Computed values

Calculations on monoclinic Zr4HfAlN6 (No. 12) with DFT (PBEsol) yield a DOS within ~0.4 eV of EF of 0.279 states/eV per atom, a VRH shear modulus G of 100.1 GPa, a Young's modulus (Voigt–Reuss–Hill average) of 248.5 GPa, a νH of 0.241, a speed of sound (longitudinal, polycrystalline) of 6.374 km/s and a transverse elastic wave velocity in the polycrystal of 3.725 km/s.